Calculated properties

At the DFT (r2SCAN) level, the Rh4MgGe6(001) surface (I-42m, tetragonal) (film thickness 9.0 Å) shows a density of states N(E) averaged over approximately EF ± 0.2 eV of 0.413 states/eV per atom.

According to BEEF-vdW, neutral Ga(Au) (4-fold site) in Ga4InAu3Ba2 (P-4m2, tetragonal) (30-atom supercell, referenced to the pure elements) (remark: doubtful: it includes the strain energy of another functional's geometry) has a formation energy of 0.20 eV.

At the DFT (r2SCAN) level, Au4La (I4/mmm, tetragonal) shows a density of states N(E) averaged over approximately EF ± 0.2 eV of 0.328 states/eV per atom.

According to DFT (r2SCAN), Ag(Cu) in InCuSi2O6 (R3, rhombohedral) (substituted fraction x = 1/4) has a substitution energy of 0.74 eV.

At the DFT-PBEsol level, Ir3Fe (P4/mmm, tetragonal) shows a density of states N(E) averaged over approximately EF ± 0.4 eV of 1.086 states/eV per atom and a highest spin moment of any atom of 2.275 Bohr magnetons.

At the PET-MAD-S 1.6 (machine-learned potential) level, HgInAu5AgMg4 (P2/m, monoclinic) shows a mean atomic volume of 18.4 Å3/atom.

At the DFT-PBEsol level, neutral Y(Ru) (site 2 of 2) in AuRu2Y5 (Fmmm, orthorhombic) (cell size N_atoms = 32) shows a density of states N(E) averaged over approximately EF ± 0.4 eV of 0.921 states/eV per atom.

At the DFT-PBEsol level, Y(Ba) (site 2 of 2) in 6H-FeBaO3 (P6_3/mmc, hexagonal) (substituted fraction x = 1/6) shows a density of states N(E) averaged over approximately EF ± 0.4 eV of 0.332 states/eV per atom, a spin polarisation in the vicinity of the Fermi level of -65.49 %, a net spin magnetic moment per cell of 19 Bohr magnetons and a highest spin moment of any atom of 3.397 Bohr magnetons.

At the EAM (force field) level, the (110) surface of CoNi5Cu4 (P4/mmm) (3.5 Å film) shows a surface energy γ of 1.78 J/m2.

According to PET-OMat-S+D3(BJ) (machine-learned potential), Al(Zn) in ZnCd2Mg3S6 (P3m1, trigonal) (substituted fraction x = 1/4) has a substitution energy of -0.21 eV.

At the r2SCAN+D3(BJ)-ATM level, neutral Ir(Ti) in Al3IrTi2 (P6_3/mmc, hexagonal) (cell size N_atoms = 36) shows a density of states N(E) averaged over approximately EF ± 0.4 eV of 0.667 states/eV per atom, a spin polarisation in the vicinity of the Fermi level of 9.64 %, a net spin magnetic moment per cell of 5.715 Bohr magnetons and a highest spin moment of any atom of 0.743 Bohr magnetons.

At the PET-MAD-S 1.6+D3(BJ) (machine-learned potential) level, neutral Sn(i) in SnHf2Se5Te (Cm, monoclinic) (27-atom supercell, referenced to the pure elements) shows a formation energy of 0.28 eV.